First-principles data

Calculations on InCdAg6 [P4/mmm] with PET-OMat-S (machine-learned potential) (remark: without LO-TO splitting) yield a top zone-centre optical mode of 140 1/cm.